Calculated properties

At the transition-state theory with Eckart tunneling on ωB97M-V//ωB97X-D3(BJ) level, the gas-phase silylation Cu(acac)2 + SiHCl3 → Cu(SiCl3)(acac) + Hacac (Hacac: acetylacetone (enol), acac: acetylacetonate) (remark: not checked against measurements) shows a log10 of the reaction probability per collision (100 °C, high-pressure limit) of -23.6, a log10 of the reaction probability per collision (200 °C, high-pressure limit) of -19.8, a log10 of the reaction probability per collision (300 °C, high-pressure limit) of -17.3 and a log10 of the reaction probability per collision (400 °C, high-pressure limit) of -15.6. According to transition-state theory with Eckart tunneling on ωB97M-V//ωB97X-D3(BJ), the gas-phase protolysis InCp + CH3OH → In(CH3O) + CpH (remark: this method missed its lab check on rates) has a log10 of the reaction probability per collision (100 °C, high-pressure limit) of -13.1, a log10 of the reaction probability per collision (200 °C, high-pressure limit) of -11.3, a log10 of the reaction probability per collision (300 °C, high-pressure limit) of -10.0 and a log10 of the reaction probability per collision (400 °C, high-pressure limit) of -9.1. At the transition-state theory with Eckart tunneling on ωB97M-V//ωB97X-D3(BJ) level, the gas-phase protolysis Rh(MeCp)(chd) + HI → Rh(chd)I + MeCpH (MeCpH: 1-methylcyclopentadiene, chd: 1,3-cyclohexadiene) (remark: this method missed its lab check on rates) shows a log10 of the reaction probability per collision (100 °C, high-pressure limit) of -12.6, a log10 of the reaction probability per collision (200 °C, high-pressure limit) of -10.8, a log10 of the reaction probability per collision (300 °C, high-pressure limit) of -9.7 and a log10 of the reaction probability per collision (400 °C, high-pressure limit) of -8.9. At the transition-state theory with Eckart tunneling on ωB97M-V//ωB97X-D3(BJ) level, the exchange reaction WO2Cl2(g) + SiH2I2(g) → WO2ClI(g) + SiH2ClI(g) (remark: not checked against measurements) shows a log10 of the reaction probability per collision (100 °C, high-pressure limit) of -19.4, a log10 of the reaction probability per collision (200 °C, high-pressure limit) of -16.5, a log10 of the reaction probability per collision (300 °C, high-pressure limit) of -14.7 and a log10 of the reaction probability per collision (400 °C, high-pressure limit) of -13.4. According to transition-state theory with Eckart tunneling on ωB97M-V//ωB97X-D3(BJ), the gas-phase ligand exchange Co(EtCp)2 + AlH3 → CoH(EtCp) + AlH2(EtCp) (remark: not checked against measurements; needs a change of spin, so may be far slower; another path, which needs no crossing of spins, may set the rate; overstated, as the saddle lies below the reactants) has a log10 of the reaction probability per collision (100 °C, quartet path, high-pressure limit) of -6.7, a log10 of the reaction probability per collision (200 °C, quartet path, high-pressure limit) of -4.5, a log10 of the reaction probability per collision (300 °C, quartet path, high-pressure limit) of -3.5 and a log10 of the reaction probability per collision (400 °C, quartet path, high-pressure limit) of -3.3. At the transition-state theory with Eckart tunneling on ωB97M-V//ωB97X-D3(BJ) level, Al(CH3)2Cl + CH3SH → Al(CH3S)(CH3)Cl + CH4 (gas-phase protonolysis) (remark: this method missed its lab check on rates) shows a log10 of the reaction probability per collision (100 °C, high-pressure limit) of -8.8, a log10 of the reaction probability per collision (200 °C, high-pressure limit) of -8.1, a log10 of the reaction probability per collision (300 °C, high-pressure limit) of -7.6 and a log10 of the reaction probability per collision (400 °C, high-pressure limit) of -7.3. According to transition-state theory with Eckart tunneling on ωB97M-V//ωB97X-D3(BJ), the homogeneous gas reaction Ta(CH3O)5 + H → Ta(CH3O)4(HCHO) + H2 (abstraction by H) (remark: not checked against measurements) has a log10 of the reaction probability per collision (100 °C, high-pressure limit) of -5.4, a log10 of the reaction probability per collision (200 °C, high-pressure limit) of -4.9, a log10 of the reaction probability per collision (300 °C, high-pressure limit) of -4.5 and a log10 of the reaction probability per collision (400 °C, high-pressure limit) of -4.2. According to transition-state theory with Eckart tunneling on ωB97M-V//ωB97X-D3(BJ), the gas-phase protolysis GaF3 + CH3C(O)OH → Ga(CH3C(O)O)F2 + HF (remark: this method missed its lab check on rates; in ωB97M-V at 300 °C it's limited by collisions, so only an upper bound; overstated, as the saddle lies below the reactants) has a log10 of the reaction probability per collision (100 °C, high-pressure limit) of 0.0, a log10 of the reaction probability per collision (200 °C, high-pressure limit) of 0.0, a log10 of the reaction probability per collision (300 °C, high-pressure limit) of 0.0 and a log10 of the reaction probability per collision (400 °C, high-pressure limit) of -0.1. According to transition-state theory with Eckart tunneling on ωB97M-V//ωB97X-D3(BJ), the exchange reaction AlHCl2(g) + SiH4(g) → AlH2Cl(g) + SiH3Cl(g) (remark: not checked against measurements) has a log10 of the reaction probability per collision (100 °C, high-pressure limit) of -15.0, a log10 of the reaction probability per collision (200 °C, high-pressure limit) of -12.6, a log10 of the reaction probability per collision (300 °C, high-pressure limit) of -11.1 and a log10 of the reaction probability per collision (400 °C, high-pressure limit) of -10.0. At the transition-state theory with Eckart tunneling on ωB97M-V//ωB97X-D3(BJ) level, the gas-phase abstraction Mo(PhMe)2 + H → Mo(cyclo[C(CH2)CHCHCHCHCH])(PhMe) + H2 (remark: not checked against measurements) shows a log10 of the reaction probability per collision (100 °C, high-pressure limit) of -6.1, a log10 of the reaction probability per collision (200 °C, high-pressure limit) of -5.3, a log10 of the reaction probability per collision (300 °C, high-pressure limit) of -4.8 and a log10 of the reaction probability per collision (400 °C, high-pressure limit) of -4.3. According to transition-state theory with Eckart tunneling on ωB97M-V//ωB97X-D3(BJ), the gas-phase abstraction pathway from Sn(CH3)4 + CF3 to Sn(CH2)(CH3)3 + CHF3 has a log10 of the reaction probability per collision (100 °C, high-pressure limit) of -7.8, a log10 of the reaction probability per collision (200 °C, high-pressure limit) of -7.1, a log10 of the reaction probability per collision (300 °C, high-pressure limit) of -6.7 and a log10 of the reaction probability per collision (400 °C, high-pressure limit) of -6.3. According to transition-state theory with Eckart tunneling on ωB97M-V//ωB97X-D3(BJ), the protolytic ligand substitution of ReF6(g) with (CH3)2NNH2(g) that produces Re(CH3N(CH3)NH)F5(g) and releases HF(g) (remark: this method missed its lab check on rates; overstated, as the saddle lies below the reactants; strong spin-orbit coupling is left out) has a log10 of the reaction probability per collision (100 °C, high-pressure limit) of -4.2, a log10 of the reaction probability per collision (200 °C, high-pressure limit) of -4.8, a log10 of the reaction probability per collision (300 °C, high-pressure limit) of -5.1 and a log10 of the reaction probability per collision (400 °C, high-pressure limit) of -5.3. According to transition-state theory with Eckart tunneling on ωB97M-V//ωB97X-D3(BJ), the gas-phase abstraction Ru(cymene)(chd) + OH → Ru(cyclo[CH2CHCHCHCHCH])(cymene) + H2O (chd: 1,3-cyclohexadiene, cymene: p-cymene) (remark: not checked against measurements; overstated, as the saddle lies below the reactants) has a log10 of the reaction probability per collision (100 °C, high-pressure limit) of -2.7, a log10 of the reaction probability per collision (200 °C, high-pressure limit) of -3.0, a log10 of the reaction probability per collision (300 °C, high-pressure limit) of -3.1 and a log10 of the reaction probability per collision (400 °C, high-pressure limit) of -3.2. At the transition-state theory with Eckart tunneling on ωB97M-V//ωB97X-D3(BJ) level, the gas-phase abstraction MoH2(EtCp)2 + CH3 → MoH(EtCp)2 + CH4 (remark: not checked against measurements) shows a log10 of the reaction probability per collision (100 °C, high-pressure limit) of -4.6, a log10 of the reaction probability per collision (200 °C, high-pressure limit) of -4.5, a log10 of the reaction probability per collision (300 °C, high-pressure limit) of -4.4 and a log10 of the reaction probability per collision (400 °C, high-pressure limit) of -4.3. At the transition-state theory with Eckart tunneling on ωB97M-V//ωB97X-D3(BJ) level, the gas-phase protolysis Ru(Me-amd)2(CO)2 + N2H4 → Ru(Me-amd)(NH2NH)(CO)2 + HMe-amd (HMe-amd: N,N'-dimethylacetamidine, Me-amd: N,N'-dimethylacetamidinate) (remark: this method missed its lab check on rates; overstated, as the saddle lies below the reactants) shows a log10 of the reaction probability per collision (100 °C, high-pressure limit) of -7.1, a log10 of the reaction probability per collision (200 °C, high-pressure limit) of -5.3, a log10 of the reaction probability per collision (300 °C, high-pressure limit) of -4.8 and a log10 of the reaction probability per collision (400 °C, high-pressure limit) of -4.9. At the transition-state theory with Eckart tunneling on ωB97M-V//ωB97X-D3(BJ) level, the exchange reaction Rh(CH2CHCH2)(CO)2(g) + GeH4(g) → RhH(CO)2(g) + GeH3CH2CHCH2(g) (remark: not checked against measurements) shows a log10 of the reaction probability per collision (100 °C, high-pressure limit) of -14.2, a log10 of the reaction probability per collision (200 °C, high-pressure limit) of -11.9, a log10 of the reaction probability per collision (300 °C, high-pressure limit) of -10.6 and a log10 of the reaction probability per collision (400 °C, high-pressure limit) of -9.6.